trigonal Na₂Se₂Sr (P3̄m1, trigonal) was studied in RS-DDH, where its calculated band gap equals 4.0 eV.